At the r2SCAN+rVV10 level, the reaction Si-H* + MoCl5 → Si-Cl* + MoHCl4 on OH/H-terminated Si(100)-(2×1) (one of each per dimer, all OH on the same side of the dimer row) (1.18 nm² cell) shows a final-state (FS) bond length of the new Si–Cl bond of 2.10 Å.
At the optB88-vdW//r2SCAN+rVV10 level, the reaction [C4H9S]* + ZrCp(NMe2)3 → NMe2* + [C4H9S]Zr(C5H5)(NMe2)2 (ZrCp(NMe2)3 = (cyclopentadienyl)tris(dimethylamido)zirconium) at a full inhibitor layer of butanethiol (bound by BuSH → C4H9S* + ½ H2; 5.6 per nm²), less one molecule per cell, on bare (100) face of TiN (1.78 nm² cell) (remark: not checked against measurements; from a constrained structure, not a true saddle; its electronic state is in doubt; the reference layer relaxed to a lower form) shows a transition-state energy relative to the adsorbed state of 4.84 eV.
At the optB88-vdW//r2SCAN+rVV10 level, the reaction O-H* + SiCl4 → O-SiCl3* + HCl on non-crystalline HfO2 with 6.7 surface OH groups per square nanometer (1.19 nm² cell) (remark: not checked against measurements; one patch of a glass that a learned potential made) shows a ΔE, separated reactants → adsorbed products of -1.21 eV, a net reaction energy with reactants and products at infinite separation of -0.88 eV and an energy required to desorb the gaseous product of 0.33 eV.
At the ωB97M-V//r2SCAN+rVV10 level, the reaction O-[C3H9Si]* + Ta(NtBu)(NMe2)3 → O-Ta(NtBu)(NMe2)2* + [C3H9Si]NMe2 (Ta(NtBu)(NMe2)3 = (tert-butylimido)tris(dimethylamido)tantalum) at a full inhibitor layer of (dimethylamino)trimethylsilane (bound by SiMe3(NMe2) + H* → SiC3H9* + C2H7N; 2.8 per nm²), less one molecule per cell, on non-crystalline SiO2 with 4.1 surface OH groups per square nanometer (1.45 nm² cell) (remark: not checked against measurements; one patch of a glass that a learned potential made; the slab has a lower form) shows a ΔE, separated reactants → adsorbed products of 0.26 eV and a net reaction energy with reactants and products at infinite separation of 0.06 eV.